Simulation summary

- La$_4$PtO$_8$ (Cmmm), (131) face: r2SCAN+U+rVV10 (remark: may be polar) surface energy γ 1.67 J/m²